DFT results

1. tetragonal Ga4AuNi (P4/mmm): r²SCAN field gradient Vzz (Au) -13.5 ×10²¹ V/m², field gradient's asymmetry (Au) 0.00
2. Zr3PtAu2Al3 (P-62m): r²SCAN field gradient Vzz (Au) -14.6 ×10²¹ V/m², field gradient's asymmetry (Au) 0.00, quadrupole coupling size (Au) 193 MHz, highest NQR line (Au) 96.4 MHz
3. CaPd3Au (Imma): r²SCAN field gradient Vzz (Au) -27.7 ×10²¹ V/m², field gradient's asymmetry (Au) 0.24
4. Ba2CuAu6Si (R-3m): r²SCAN field gradient Vzz (Au) -27.9 ×10²¹ V/m², field gradient's asymmetry (Au) 0.14, quadrupole coupling size (Au) 369 MHz, highest NQR line (Au) 185 MHz
5. monoclinic IrTl2K2O6 (C2/m): r²SCAN field gradient Vzz (Ir) 12.3 ×10²¹ V/m², field gradient's asymmetry (Ir) 0.16, quadrupole coupling size (Ir) 243 MHz, highest NQR line (Ir) 122 MHz
6. Ti6Ir2N (C2/m): r²SCAN field gradient Vzz (Ir) 8.71 ×10²¹ V/m², field gradient's asymmetry (Ir) 0.67, quadrupole coupling size (Ir) 172 MHz, highest NQR line (Ir) 92.2 MHz
7. monoclinic AuSr6P2N (P2_1/c): r2SCAN+rVV10 field gradient Vzz (Au) -54.9 ×10²¹ V/m², field gradient's asymmetry (Au) 0.19, quadrupole coupling size (Au) 726 MHz, highest NQR line (Au) 365 MHz
8. orthorhombic In2Pt2Ca3 (Pbcm): r²SCAN field gradient Vzz (Pt) 27.1 ×10²¹ V/m², field gradient's asymmetry (Pt) 0.47
9. orthorhombic AuRu5Y6 (Immm): r²SCAN field gradient Vzz (Au) 5.92 ×10²¹ V/m², field gradient's asymmetry (Au) 0.02, quadrupole coupling size (Au) 78.4 MHz, highest NQR line (Au) 39.2 MHz
10. Sc2PtGa (P21/m): r²SCAN field gradient Vzz (Pt) 22.8 ×10²¹ V/m², field gradient's asymmetry (Pt) 0.63
11. monoclinic Hg2MgBr6 (C2/m): r2SCAN+rVV10 field gradient Vzz (Hg) -37.7 ×10²¹ V/m², field gradient's asymmetry (Hg) 0.21
12. hexagonal AlAuPdZr (P6_3mc): r²SCAN field gradient Vzz (Au) -0.70 ×10²¹ V/m², field gradient's asymmetry (Au) 0.00, quadrupole coupling size (Au) 9.26 MHz, highest NQR line (Au) 4.63 MHz